Calculated properties

* aluminum nitride, Al monovacancy complexed with Ge substituting for Al, charge +1, spin 3/2, about Cs symmetry, nucleus: N with 3 Al at 1.88 to 1.89 Å, with the most spin, mean of 2 alike: HSE06 isotropic ¹⁴N hyperfine coupling a 9.53 MHz, axial ¹⁴N hyperfine coupling b (A∥ = a + 2b) 12.4 MHz, quadrupole coupling eQVzz/h of ¹⁴N 5.53 MHz, field-gradient asymmetry η 0.04, net spin on the atom (in its Voronoi cell) 0.829 electrons, net s spin on the atom (in its PAW sphere) 0.020 electrons